Computed values

Task: estimate the HSE06 result for substitutional cadmium on the silicon site (Cd_Si) in 4H-SiC (4H polytype, charge +1, spin 3/2, on the hexagonal site of Si, about C3v symmetry, nucleus: Si with 4 C at 1.86 to 1.88 Å, 1.86 Å from the atom with the most spin, mean of 3 alike, the higher in isotropic coupling's size of 2 such) (remark: the isotropic part lacks core polarization).
Answer: A_iso(²⁹Si) 7.59 MHz and silicon-29 dipolar hyperfine coupling constant (A∥ − A_iso)/2 -0.33 MHz

Q: What does DD-PBE0 on HSE06 geometries give for the sulfur–selenium complex (S_Si–Se_Si) in Si (charge +1, spin 1/2, about C3v symmetry, nucleus: Si with 4 Si at 2.35 to 2.36 Å, 4.62 Å from the atom with the most spin, mean of 3 alike) (remark: probably depends on the cell's size; sensitive to the k-mesh; the isotropic part lacks core polarization)?
A: The A_iso(²⁹Si) is -12.8 MHz and the silicon-29 dipolar hyperfine coupling constant (A∥ − A_iso)/2 is -0.36 MHz.